1. ordered TiPtGe0.75Si0.25 in Amm2: PET-OMAD-S (machine-learned potential) K_0 159 GPa
2. Zr2CuAl2 in P4/mbm: PET-OMat-S (machine-learned potential) (remark: doubtful: the cell is unstable against strain in DFT) K_0 108 GPa
3. Hf2CoP in Amm2: DFT (PBEsol) K_0 180 GPa
4. CuGe2As3 in Cc: MACE-MPA-0 (machine-learned potential) K_0 54 GPa
5. NbMo7 in I4/mmm: DFT (PBEsol) K_0 267 GPa
6. Li2MgSiSe3S in P1: PET-OMAD-S (machine-learned potential) K_0 36 GPa
7. A15 Mo3Sn: DFT (PBEsol) K_0 235 GPa
8. Hf2Sn in Cmmm: PET-OMat-S (machine-learned potential) K_0 107 GPa